chalcopyrite CuBS₂; r2SCAN; ΔHf -0.45 eV per atom
TlAuTe2 (Cmcm); HSE06; average volume per atom 39.5 Å3/atom
AgPt₂Se₄ (P2/m, No. 10), (001) face; r2SCAN; specific surface energy 0.64 J m-2
Hf₆Pd₁₆Si₇ (Fm-3m, No. 225), C interstitial (Cᵢ); LDA; binding energy of a single interstitial C atom 1.79 eV; volume change on inserting one C atom -0.3 Å3; net cell magnetic moment change ΔM for one added C atom 0.00 μ_B
ScTi8O6 (P2/m), (102) surface; r2SCAN; workfunction 3.54 eV
CaMnGeO4 (Pnma); r2SCAN; G 44 GPa; Young's modulus of elasticity 116 GPa
YAl₂ (Fd-3m, No. 227); r2SCAN; compression modulus 86 GPa [lab value: bulk modulus = 80 GPa]
Ti₂SnO₆ (P-31m, No. 162), F interstitial (Fᵢ); the study of a defect (r²SCAN, against HSE06's band edges); E_f(defect) at EF = (EV + EC)/2 for the most favorable chemical potentials 3.17 eV; fluorine interstitial defect formation energy relative to the pure element, with the Fermi level at midgap 0.48 eV